First-principles data

Crystal & System & Theory & Remark & E$_{form}$ at the electrode E$_{F}$ (vs. Si and hcp Ti) [eV] \\
\hline
Si replacing Ti in the TiN(001)/m-HfO$_{2}$(010)/TiN(001) MIM stack & interface 1, first electrode layer from the oxide, 5 nitrogen and 1 oxygen neighbours, N = 9.4×10¹³ cm⁻² & r²SCAN & one site in one model; not checked against measurements & 3.63 \\